Relaxed structures from a DFT study of the aqueous equilibrium [Ge(OH)6]²⁻ + C6H5NO2 ⇌ [Ge(C6H4NO2)(OH)5]²⁻ + H2O; ligand, in any protonation state: picolinate

They can include metastable forms and fragments. Learned potentials proposed many of the starting structures.

A dissolved species (6 C, 1 Ge, 9 H, 1 N and 7 O atoms, charge -2, singlet), relaxed in B3LYP-D4 in a continuum of water:
24
pbc="F F F"
Ge 1.73 -0.535 2.221
N -1.577 -0.877 -2.412
C -2.275 -0.293 -3.389
C -2.462 1.092 -3.475
C -1.888 1.898 -2.492
C -1.156 1.292 -1.47
C -1.024 -0.103 -1.465
C -0.233 -0.797 -0.363
O -0.142 -2.048 -0.375
O 0.287 -0.035 0.508
H -2.711 -0.955 -4.145
H -3.042 1.517 -4.296
H -2.008 2.984 -2.519
H -0.69 1.884 -0.683
O 2.121 1.306 2.084
O 1.116 -2.293 2.064
O 2.919 -0.929 3.613
O 0.277 -0.061 3.343
O 3.003 -0.844 0.874
H 1.477 1.795 2.616
H 0.664 -2.374 1.197
H 2.47 -0.767 4.455
H -0.244 -0.864 3.49
H 3.389 0.006 0.618

A dissolved species (6 C, 1 Ge, 9 H, 1 N and 7 O atoms, charge -2, singlet), relaxed in B3LYP-D4 in a continuum of water:
24
pbc="F F F"
Ge 1.568 -0.477 2.178
N -2.164 -0.725 -1.942
C -2.743 -0.164 -3.007
C -2.423 1.118 -3.467
C -1.452 1.845 -2.777
C -0.845 1.265 -1.662
C -1.231 -0.026 -1.277
C -0.589 -0.696 -0.071
O -0.912 -1.864 0.229
O 0.259 0.021 0.558
H -3.501 -0.762 -3.525
H -2.927 1.528 -4.344
H -1.17 2.849 -3.101
H -0.084 1.797 -1.094
O 2.465 1.065 1.521
O 0.493 -1.957 2.611
O 2.776 -0.769 3.595
O 0.491 0.659 3.242
O 2.514 -1.564 0.937
H 3.17 1.26 2.155
H -0.08 -2.124 1.835
H 3.448 -1.396 3.292
H -0.167 0.095 3.673
H 3.104 -0.977 0.442

A dissolved species with 12 outer waters (6 C, 1 Ge, 33 H, 1 N and 19 O atoms, charge -2, singlet), relaxed in B3LYP-D4 in a continuum of water:
60
pbc="F F F"
Ge 0.571 0.186 0.828
N -2.844 -0.345 -3.405
C -3.489 0.2 -4.438
C -3.409 1.561 -4.757
C -2.619 2.385 -3.957
C -1.943 1.821 -2.873
C -2.084 0.449 -2.635
C -1.366 -0.207 -1.475
O -1.44 -1.444 -1.312
O -0.715 0.591 -0.721
H -4.101 -0.474 -5.046
H -3.958 1.956 -5.615
H -2.528 3.453 -4.17
H -1.318 2.428 -2.22
O 1.241 1.904 0.369
O -0.25 -1.491 1.137
O 1.821 -0.055 2.228
O -0.704 1.045 1.954
O 1.718 -0.627 -0.429
H 1.898 2.194 1.026
H -0.703 -1.739 0.303
H 1.396 -0.393 3.041
H -1.167 0.379 2.494
H 1.974 0.002 -1.124
O -1.834 -1.35 3.321
H -1.352 -1.523 2.471
H -1.112 -1.405 3.977
O -2.649 2.589 0.934
H -1.949 1.987 1.316
H -3.053 3.018 1.703
O 1.206 -3.35 2.462
H 0.663 -2.73 1.906
H 2.128 -3.076 2.266
O 0.752 -1.535 4.482
H 0.964 -2.304 3.895
H 1.226 -1.695 5.311
O 0.291 2.965 3.62
H -0.079 2.267 3.021
H 1.253 2.894 3.477
O 2.947 2.286 2.765
H 2.641 1.343 2.651
H 3.902 2.247 2.917
O -0.43 4.018 -0.117
H 0.192 3.268 0.054
H -1.287 3.663 0.199
O 2.188 1.855 -2.138
H 1.877 1.978 -1.2
H 3.127 2.09 -2.123
O -1.996 -3.315 -3.204
H -2.473 -2.871 -3.922
H -1.886 -2.591 -2.538
O 1.756 -3.166 -1.167
H 1.744 -2.204 -0.883
H 2.664 -3.463 -1.016
O 3.646 -2.011 1.89
H 3.027 -1.236 1.985
H 4.23 -1.963 2.661
O 0.763 -3.554 -3.736
H 1.14 -3.409 -2.838
H -0.209 -3.495 -3.605
